{"compound": "Si(100)-(2×1), with one H on each dimer atom", "system": "etch step (*Si)2(*SiH)SiH + HCl(g) → (*Si)2SiHCl + *SiH2 (HCl breaking the Si-Si dimer bond; doped with As; As in place of a subsurface Si, two bonds from the site), 1.18 nm² cell", "method": "RPBE//r2SCAN+rVV10", "remark": "not checked against measurements; a state is metallic, and so sensitive to the k-mesh", "adsorption energy E_ads before reaction (negative = exothermic) [eV]": 0.07}
{"compound": "silanol-terminated SiO2(101) in the α-cristobalite structure, αOH = 4.9 OH/nm² (single silanols only)", "system": "reaction O-SiMe3* + NH2 → O-SiMe2(CH2)* + NH3 (hydrogen abstraction by a radical; following O-H* + SiMe3(NMe2) → O-SiMe3* + HNMe2; the grafted Si is bonded to one O of the surface), surface cell area 1.63 nm²", "method": "RPBE//r2SCAN+rVV10", "remark": "not checked against measurements", "E_ads before reaction (negative = bound) [eV]": -0.14, "reaction energy ΔE, separated reactants → separated products [eV]": -0.36, "energy change from separated reactants to products still adsorbed on the surface [eV]": -0.34, "product desorption energy [eV]": -0.03}